DFT results

Calculations on $\mathrm{B_{i}}$ in 4H-SiC (polytype 4H, defect charge +3, defect conc. 1E20/cm3, excl. free-carrier scattering) with PBEsol (partly with r²SCAN force constants) + T-matrix and Boltzmann transport (remark: the same calculation in r2SCAN missed its lab check on dopants that give free carriers; the defect's scattering is probably a little low; from a small supercell, whose images affect the defect strongly) yield a phonon thermal conductivity normal to the c-axis at 300 K of 322 W/(m K) and a lattice thermal conductivity along the c axis at 300 K of 277 W/(m K).